Computed values

compound & symmetry & case & method & remark & result \\
\hline
MoSi₂ & I4/mmm & freestanding 1.95-nm-thick (001)-oriented thin film, 15 atomic layers thick, Si surface and Mo subsurface layers on each side, 1.29 Å apart before relaxation & PBEsol on rescaled r2SCAN geometries & not checked against measurements & energy per atom relative to the bulk crystal at 0 K 0.224 eV/atom; (E − E_bulk)/A at 0 K (A the nominal surface area) 2.63 J/m^2 \\
Al & Fm3̄m & freestanding 2.96-nm-thick (110)-oriented thin film, 21 monolayers & PBEsol on rescaled r2SCAN geometries & not checked against measurements & energy per atom relative to the bulk crystal at 0 K 0.079 eV/atom; (E − E_bulk)/A at 0 K (A the nominal surface area) 1.16 J/m^2 \\
Al₂Cu & I4/mcm & freestanding 0.49-nm-diameter nanowire oriented along the [110] direction, 11 atoms per unit cell, composition Al₇Cu₄ & PBEsol on rescaled r2SCAN geometries & not checked against measurements; partly reconstructed from the ideal cut & E − E_bulk per atom (0 K, μ of excess atoms set to that of metallic Cu) 1.236 eV/atom; E_excess/A_nominal at 0 K (surplus atoms vs. metallic Cu) 1.67 J/m^2 \\
Cu & Fm-3m & free-standing 0.48 nm diameter [111] nanowire, 10 atoms per repeat & r²SCAN & not checked against measurements; partly reconstructed from the ideal cut & energy per atom relative to the bulk crystal at 0 K 1.134 eV/atom; (E − E_bulk)/A at 0 K (A the nominal surface area) 1.93 J/m^2 \\
AlPt & P2₁3 & freestanding 1.71-nm-thick (100)-oriented thin film, 14 atomic layers, both surfaces Al/Pt-terminated and cleaved 0.92 Å above the next Al/Pt layer & PBEsol on rescaled r2SCAN geometries & not checked against measurements & energy per atom relative to the bulk crystal at 0 K 0.174 eV/atom; (E − E_bulk)/A at 0 K (A the nominal surface area) 1.65 J/m^2 \\
TiSi₂ & Fddd & freestanding 0.95-nm-diameter nanowire oriented along the [100] direction, axes chosen so that a < b < c, 24-atom Ti₈Si₁₆ repeat unit & PBEsol on rescaled r2SCAN geometries & not checked against measurements; partly reconstructed from the ideal cut & energy per atom relative to the bulk crystal at 0 K 0.802 eV/atom; (E − E_bulk)/A at 0 K (A the nominal surface area) 2.19 J/m^2 \\
AlRu & Pm3̄m & freestanding 1.52-nm-diameter nanowire oriented along the [110] direction, 58 atoms per unit cell, composition Al₂₉Ru₂₉ & PBEsol on rescaled r2SCAN geometries & not checked against measurements & energy per atom relative to the bulk crystal at 0 K 0.627 eV/atom; (E − E_bulk)/A at 0 K (A the nominal surface area) 2.90 J/m^2 \\
WC & P6̄m2 & freestanding 0.85-nm-diameter nanowire oriented along the [21̄1̄0] direction, 16 atoms per unit cell, composition W₈C₈ & PBEsol on rescaled r2SCAN geometries & not checked against measurements & energy per atom relative to the bulk crystal at 0 K 1.327 eV/atom; (E − E_bulk)/A at 0 K (A the nominal surface area) 4.38 J/m^2 \\
Ag & Fm3̄m & freestanding 1.23-nm-thick (100)-oriented thin film, 6 monolayers & r²SCAN & not checked against measurements & energy per atom relative to the bulk crystal at 0 K 0.175 eV/atom; (E − E_bulk)/A at 0 K (A the nominal surface area) 1.00 J/m^2 \\
TaN & P-6m2 & free-standing 0.62 nm diameter [0001] nanowire, 8 atoms per repeat, as Ta4N4 & r²SCAN & not checked against measurements; partly reconstructed from the ideal cut; magnetic here, unlike the bulk, perhaps spuriously & energy per atom relative to the bulk crystal at 0 K 1.127 eV/atom; (E − E_bulk)/A at 0 K (A the nominal surface area) 2.58 J/m^2 \\
Co & Fm3̄m & freestanding 1.73-nm-thick (100)-oriented thin film, 10 monolayers & r2SCAN on rescaled PBEsol geometries & not checked against measurements & energy per atom relative to the bulk crystal at 0 K 0.188 eV/atom; (E − E_bulk)/A at 0 K (A the nominal surface area) 2.44 J/m^2 \\
Os & P6₃/mmc & freestanding 0.69-nm-thick (112̄0)-oriented thin film, 5 monolayers & r²SCAN & not checked against measurements & energy per atom relative to the bulk crystal at 0 K 1.091 eV/atom; (E − E_bulk)/A at 0 K (A the nominal surface area) 4.26 J/m^2 \\
NiSi & Pnma & freestanding 1.07-nm-diameter nanowire oriented along the [001] direction, 42 atoms per unit cell, composition Ni₂₁Si₂₁ & RPBE on rescaled r2SCAN geometries & not checked against measurements; partly reconstructed from the ideal cut & energy per atom relative to the bulk crystal at 0 K 0.471 eV/atom; (E − E_bulk)/A at 0 K (A the nominal surface area) 1.64 J/m^2 \\
Mo & Im-3m & free-standing 0.6 nm diameter [111] nanowire, 5 atoms per repeat & r²SCAN & not checked against measurements & energy per atom relative to the bulk crystal at 0 K 2.098 eV/atom; (E − E_bulk)/A at 0 K (A the nominal surface area) 3.24 J/m^2 \\
Nb & Im3̄m & freestanding 2.35-nm-thick (110)-oriented thin film, 10 monolayers & PBEsol on rescaled r2SCAN geometries & not checked against measurements & energy per atom relative to the bulk crystal at 0 K 0.219 eV/atom; (E − E_bulk)/A at 0 K (A the nominal surface area) 2.30 J/m^2 \\
Au & Fm3̄m & freestanding 0.77-nm-diameter nanowire oriented along the [111] direction, 19-atom repeat unit & RPBE on rescaled r2SCAN geometries & not checked against measurements; partly reconstructed from the ideal cut & energy per atom relative to the bulk crystal at 0 K 0.407 eV/atom; (E − E_bulk)/A at 0 K (A the nominal surface area) 0.69 J/m^2 \\